Computed values

DFT-r2SCAN gives CaCuIn2 (Cmcm) (under 0.5 GPa pressure) (remark: without LO-TO splitting) an ω_max(Γ) of 188 cm^-1.
MACE-MPA-0 (machine-learned potential) gives TiRu4Al3 (I4/mmm) (remark: without LO-TO splitting) an ω_max(Γ) of 324 cm^-1.
vdW-DF-cx predicts that Mg2Al2S3Te2 (P-3m1) (remark: without LO-TO splitting) has an ω_max(Γ) of 553 cm^-1.
MEAM (force field) gives B2 PdCu (-1% isotropic strain within the (111) plane) (remark: without LO-TO splitting) an ω_max(Γ) of 188 cm^-1.
DFT-r2SCAN gives HfPt3B (Pm-3m) (same cell size and shape as HfRh3B) (remark: doubtful; without LO-TO splitting) an ω_max(Γ) of 617 cm^-1.
BEEF-vdW gives SnCdHgZnS4 (Pm) (remark: without LO-TO splitting) an ω_max(Γ) of 293 cm^-1.
SevenNet-l3i5 (machine-learned potential) predicts that CuSc3As2Te2 (P-4m2) (remark: without LO-TO splitting) has an ω_max(Γ) of 222 cm^-1.
DFT-PBEsol gives ordered ZnTe0.25Se0.75 (Pm-3m) (remark: without LO-TO splitting) an ω_max(Γ) of 199 cm^-1.
DFT-PBEsol gives Hf2NbIrO8 (Cmm2) (remark: without LO-TO splitting) an ω_max(Γ) of 776 cm^-1.
rVV10 gives Li2HfCl6 (P-31m) (same cell size and shape as Li2HfBr6) (remark: without LO-TO splitting) an ω_max(Γ) of 304 cm^-1.
PET-OMAD-S (machine-learned potential) predicts that TiIrCu (Cmcm) (remark: without LO-TO splitting) has an ω_max(Γ) of 276 cm^-1.
DFT-r2SCAN gives PbSi3Ge4 (R3m) (-2.25% biaxial strain in (0001), no Poisson relaxation) (remark: without LO-TO splitting) an ω_max(Γ) of 406 cm^-1.
N12 gives CsKPdH2 (R3m) (remark: without LO-TO splitting) an ω_max(Γ) of 1717 cm^-1.
PET-MAD-S 1.6 (machine-learned potential) predicts that MgPbSeS (I4_1md) (same cell size and shape as MgCdSeS) (remark: without LO-TO splitting) has an ω_max(Γ) of 323 cm^-1.
DFT-r2SCAN predicts that La2FeAlO6 (I4/m) (+1.5% biaxial strain in the (001) plane) (remark: not the ground state; without LO-TO splitting) has an ω_max(Γ) of 728 cm^-1.
DFT-HSE06 predicts that YNiC2 (Amm2) (remark: without LO-TO splitting) has an ω_max(Γ) of 1403 cm^-1.